Computed values

crystal & system & theory & remark & result \\
\hline
bare, distorted (100) surface of cubic TaN & surface Ta atom (bonded to 5 N, and to Cl of the adsorbate; 0.7 Å below the adsorbate-free surface's top heavy atom; one of 2 alike) beside intact adsorbed WCl5, surface concentration Γ = 0.65 nm⁻² & r²SCAN ΔSCF on r²SCAN+rVV10 geometries & its lab check passed, but had no case like this; the thin slab distorts; the surface is metastable, as it has a lower form; the slab is probably too thin, so it may be 0.4 eV off & XPS chemical shift of Ta 4f7/2 from the substrate component 0.02 eV; initial-state term of ΔE$_B$(Ta 4f7/2) relative to the substrate line -0.09 eV; final-state term of ΔE$_B$(Ta 4f7/2) relative to the substrate peak 0.11 eV \\
bare monoclinic-phase HfO$_2$ (001) substrate & Ta atom (in Cl4Ta; bonded to 4 Cl, and to 2 O of the surface) of reacted TaCl5 (split into Cl4Ta (on Hf and O) and Cl (on Hf)), surface concentration Γ = 0.95 nm⁻² & PBEsol ΔSCF on r²SCAN+rVV10 geometries & not checked against measurements; the surface is metastable, as it has a lower form; other products may be lower; less sure for a transition metal in a compound & E$_B$(Ta 4f7/2) − E$_B$(Ta 4f7/2 of Ta bonded to 5 Cl in gas-phase TaCl$_5$) -1.55 eV \\